Calculations on rhombohedral In$_{4}$BiSb$_{3}$O$_{8}$ (space group R-3m) with SevenNet-0 (machine-learned potential) (remark: doubtful: the cell and its end members may not have kept one structure) yield an alloy formation enthalpy from the R-3m parent compounds InBiO$_{2}$ and InSbO$_{2}$ of 0.339 meV per atom.